Computed values

gas-phase oxidative addition RhCp(CO) + H2O → RhHCp(OH)(CO) / ωB97M-V//ωB97X-D3(BJ) (remark: this method missed its lab check on activation energies) / enthalpy barrier at 298 K with respect to the free reactants on the singlet potential energy surface 19.4 kJ mol⁻¹
the gas-phase reaction AlH2(CH3CH(CH3)O) → AlH2(CH3) + CH3CHO / ωB97M-V//PBE0-D3(BJ) (remark: this method missed its lab check on main-group barriers; the saddle lies below the separated products) / ΔH‡(298 K), single step 158.3 kJ mol⁻¹